Compound & Symmetry & System & Theory & Remark & Result \\
\hline
NaBr·2H₂O & No. 14 & native Na interstitial, in the growth limit that most favours this defect & r²SCAN+rVV10 with HSE06 band edges & further charges may be stable & formation energy with Fermi level at valence band top (charge +1) -2.13 eV \\
β-Ga₂O₃ & - & Co-for-Ga substitution, 4i site at (0.34, 0, 0.19), under the growth conditions most favorable for the defect & r²SCAN with HSE06 band edges & - & formation energy with Fermi level at valence band top (charge +1) -1.00 eV; formation energy with Fermi level at valence band top (charge 0) 0.41 eV; formation energy with Fermi level at valence band top (charge -1) 3.62 eV \\